- amorphous InGaZnO$_4$ with a low mass density of 5.24 g cm⁻³, Ga atom (bonded to 5 O; to 4 O without the defect; 3.47 Å from the defect) at an O vacancy holding one H (charge -1; as H on metal; the missing O was bonded to 1 Ga and 2 Zn; nearest metals Zn at 1.3 Å, Zn at 1.6 Å, Ga at 1.7 Å, In at 3.1 Å and Zn at 3.5 Å): LAK on r²SCAN geometries (remark: such values missed their lab check; a learned potential made the glass; metals trap two of the electrons, and in HSE06 such forms are almost never as stable as charge +1) ⁷¹Ga NMR quadrupolar coupling parameter C_Q -19.9 MHz
- Ga$_2$O$_3$ in the amorphous phase, Ga atom (with a share of the trapped electrons; neighbours O at 1.91, 1.93 and 2.07 Å; nearest metal Ga at 2.58 Å; 1.48 Å from the defect) at an O vacancy (charge 0; the missing O was bonded to 3 Ga; nearest metals Ga at 1.5 Å, Ga at 1.7 Å, Ga at 2.2 Å, Ga at 3.3 Å and Ga at 3.5 Å): HSE06 on r²SCAN geometries (remark: such values missed their lab check; a learned potential made the glass) ⁷¹Ga NMR quadrupolar coupling parameter C_Q -30.4 MHz, electric-field-gradient (EFG) asymmetry η 0.75